According to LDA against the same mixture relaxed again, AlCo4Fe5 (No. 123) (compare: mixture) has a ΔE_LDA vs. competing-phase mixture of 55 meV per atom.
At the r2SCAN+rVV10 level, KAs(001) covered by In(001) (remark: this method failed a lab check: work of separation) shows a work of separation W_sep of 0.447 J m-2.
At the r2SCAN+rVV10 level, Fm-3m KCl(100) on Fm-3m LiH(100) shows a work of separation W_sep of 0.228 J m-2, a closest atomic contact across the interface of 2.53 Å and an interfacial dipole energy of -0.503 eV.
According to r2SCAN+rVV10, KrF2(101) covered by SrO2(001) has a work of separation W_sep of 0.554 J m-2, a closest atomic contact across the interface of 2.21 Å and an interfacial dipole energy of -2.78 eV.
According to r2SCAN+rVV10, RbTmS2(10-14) covered by RbLuO2(10-14) has a work of separation W_sep of 0.627 J m-2, a closest atomic contact across the interface of 2.13 Å and an interfacial dipole energy of -1.62 eV.
According to r2SCAN+rVV10 with HSE06 band edges, a BiGaO3(001)/Bi2GeTe4(0001) stack has a valence band offset ΔEv (positive if lower in Bi2GeTe4) of -1.79 eV and a conduction band offset ΔEc (positive if lower in Bi2GeTe4) of 0.804 eV.
At the r2SCAN+rVV10 level, Pb(111) covered by Mg(0001) shows a work of separation W_sep of 1.09 J m-2, a closest atomic contact across the interface of 3.08 Å and a junction contact potential of 0.244 eV.
According to r2SCAN+rVV10 with HSE06 band edges, tetragonal ZrO2(101) covered by Co2Si(001), lattice match 3 (remark: this method failed a lab check: a barrier's change between two metals on one substrate) has a Schottky barrier to the conduction band of 1.78 eV and a Schottky barrier to the valence band of 3.91 eV.
At the r2SCAN+rVV10 with HSE06 band edges level, a ZrSeS/GaS van der Waals heterostructure shows a conduction band offset ΔEc (positive if lower in GaS) of -1.35 eV.
According to r2SCAN+rVV10, SrGa4O7(001) covered by bcc W(110) has a closest atomic contact across the interface of 2.03 Å and an interfacial dipole energy of 1.32 eV.
At the r2SCAN+rVV10 level, hexagonal GaN(0001)A covered by TiTe2(0001) shows a closest atomic contact across the interface of 1.93 Å and an interfacial dipole energy of 0.241 eV.
At the r2SCAN+rVV10 level, tetragonal ZrO2(100) covered by WN(10-10), lattice match 4 shows a closest atomic contact across the interface of 1.78 Å and an interfacial dipole energy of 1.16 eV.
According to r2SCAN+rVV10 with HSE06 band edges, an AgBr(111)/hexagonal CdS(10-10) stack has a valence band offset ΔEv (positive if lower in CdS) of 0.156 eV and a conduction band offset ΔEc (positive if lower in CdS) of -0.0911 eV.
At the r2SCAN+rVV10 level, P-3m1 MgBr2(0001) on P63mc CdBr2(0001) [4H polytype] shows a work of separation W_sep of 0.196 J m-2, a closest atomic contact across the interface of 3.94 Å and an interfacial dipole energy of -0.0494 eV.
According to r2SCAN+rVV10, F-43m CdS(110) on Pm-3m KMnF3(110), fit 2 has a work of separation W_sep of 0.769 J m-2, a closest atomic contact across the interface of 2.39 Å and an interfacial dipole energy of 0.343 eV.
At the HSE06+SOC level, a Ge/Ge0.0625Si0.9375 heterostructure (substrate: Si(001)) shows a conduction band offset ΔEc (positive if lower in Ge) of -0.377 eV, a valence band offset ΔEv (positive if lower in Ge0.0625Si0.9375) of 0.995 eV, a calculated bandgap of Ge of 0.455 eV and a calculated bandgap of Ge0.0625Si0.9375 of 1.07 eV.